Computed values

At the PBEsol on HSE06 geometries level, Ca on Ga's site next to interstitial Li in beta-Ga2O3 (C2/m) (charge +1, spin 1/2, on the Ga site with 6 O at a mean 2.00 Å, about C1 symmetry, nucleus: Ga with 6 O at 1.94 to 2.07 Å, 4.39 Å from the atom with the most spin) shows an e²qQ/h for ⁶⁹Ga of 10.8 MHz and a net spin within the atom's Voronoi cell of 0.000 electrons.
According to HSE06, interstitial Ir in wurtzite GaN (P63mc) (charge 0, spin 1/2, about Cs symmetry, nucleus: Ga with 2 N at 1.85 to 1.88 Å and 1 Ir at 2.21 Å, 2.21 Å from the atom with the most spin) has an e²qQ/h for ⁶⁹Ga of 120 MHz, an asymmetry parameter η of 0.14, a net spin within the atom's Voronoi cell of -0.011 electrons, a N<sub>s</sub>↑ − N<sub>s</sub>↓ in the atom's PAW sphere of -0.002 electrons, a spin-up minus spin-down p occupation in the atom's PAW sphere of -0.007 electrons and a d-orbital spin population in the atom's PAW sphere of -0.001 electrons.